| Compound | Case | Method | Remark | IAO partial charge on Si in the ground state [e] |
|---|---|---|---|---|
| SiO2/Si3N4 stack | Si atom (bonded to 4 N at 1.68 to 1.82 Å; 0.0 Å from the defect's centre; 6.4 Å into the amorphous Si3N4 from the interface) at a Si dangling bond (backed by three N) (charge +1; 6.4 Å into the amorphous Si3N4 from the interface) in a stack | HSE06 | one small model of the interface | 1.48 |